Calculated properties

We ran DD-PBE0 on HSE06 geometries on Ta on the Hf site (Ta_Hf) in orthorhombic HfO2 [No. 29] (charge -2, spin 1/2, about C1 symmetry, nucleus: Hf with 7 O at 2.05 to 2.44 Å, 3.09 Å from the atom with the most spin) (remark: hardly checked against measurements for such a metal; this charge is never the stable one; the electron may be partly the host's own; the isotropic part lacks core polarization) and found that its ¹⁷⁷Hf Fermi contact hyperfine interaction is 20.0 MHz and its ¹⁷⁷Hf anisotropic hyperfine parameter b (A∥ = a + 2b) is 3.95 MHz.